Calculated properties

MS2 predicts that tetragonal ordered SrRhGe0.5Si0.5 in P4mm, #99 (under biaxial strain of -3% in the (001) plane) has a DOS near EF (about ±0.2 eV) of 0.505 states/eV per atom. GGA-PBEsol predicts that Ag2LiSbS4 in I-42m has a bulk modulus of 45 GPa. HSE06 hybrid DFT gives MgCdPbHgSe4 in I-4 (at 6 GPa) a calculated direct band gap of 2.457 eV. MS1 gives WNi3 in P63/mmc an optical reflectivity at a wavelength of 589 nm of 64.24 %, a refractive index at 589 nm of 5.353, an extinction coefficient at 589 nm of 4.417, a refractive index at 193 nm of 1.122 and an extinction coefficient at 193 nm of 2.229. EAM (force field) predicts that Co4NiCu3 in R-3m (at 7.5 GPa) has an average volume per atom of 10.9 Å^3/atom. r²SCAN+D3(BJ) gives monoclinic HfS3Te3Zr2 in Cm, #8 a shortest S–neighbor distance in the first coordination shell of 2.484 Å and a largest S–ligand distance in the first coordination shell of 2.603 Å. GGA-PBEsol predicts that cubic O2Sn in Fd-3m, #227 (+1.5% shear deformation between [110] and [001]) (remark: doubtful) has a harmonic mean of the directional hole effective masses of 3.407 m_e. GGA-PBEsol predicts that monoclinic ordered ZnSe0.2Te0.8 in Cm, #8 (+3% uniaxial strain parallel to [001]) has an effective mass of electrons of 0.08 m_e. DFT-LDA gives tetragonal AsGeNi5 in P4/mmm, #123 a DOS near EF (about ±0.2 eV) of 0.613 states/eV per atom. Measurements on Cr2N (P-31m) find a formation enthalpy of -114.7 kJ/mol (298 K). HSE06 hybrid DFT gives β-Cr2N (remark: doubtful: it includes the strain energy of another functional's geometry) a formation energy of 0.42 eV atom⁻¹. HSE06 hybrid DFT gives orthorhombic HfNO2Sc in I2_12_12_1, #24 (under biaxial strain of +1% in the (001) plane) a calculated Eg of 3.52 eV. SevenNet-0 (machine-learned potential) predicts that SrCuIn3 in I4mm has an average volume per atom of 25.6 Å^3/atom. HSE06+BSE gives SnC2N4 in Pn-3m a binding energy E_bind of the lowest momentum-direct exciton of 1.775 eV, a lowest optically allowed excitonic transition energy of 4.011 eV and a refractive index at λ = 589 nm from the Bethe–Salpeter equation of 1.733. HSE06 hybrid DFT predicts that Pu2SOF2 in P-4m2 (P-4m2 order with 67% unlike pairs) (remark: doubtful: it includes the strain energy of another functional's geometry) has an E_rel (reference: P-4m2 ordering, 33% unlike pairs) of -117.8 meV atom⁻¹. r2SCAN meta-GGA predicts that orthorhombic CPbZr3 in Cmcm, #63 (+1.6% equibiaxial strain in (010), other strain components zero) has a DOS near EF (about ±0.2 eV) of 0.484 states/eV per atom, an E_strain of 9.477 meV atom⁻¹ and a mean biaxial stress (tension positive) of 4.751 GPa. DFT-LDA gives a 2D slab of HfS3SnTe (remark: doubtful) an E_vac − EF of 5.88 eV.